Simulation summary

[r2SCAN with spin–orbit coupling] monoclinic ordered Mg0.5Hg0.5Se (No. 8), conduction electrons: Seebeck coefficient at 300 K (doping 1e+18 per cm³) = -238 μV/K, Seebeck coefficient at 300 K (doping 1e+19 per cm³) = -86 μV/K, Seebeck coefficient at 300 K (doping 1e+20 per cm³) = -25 μV/K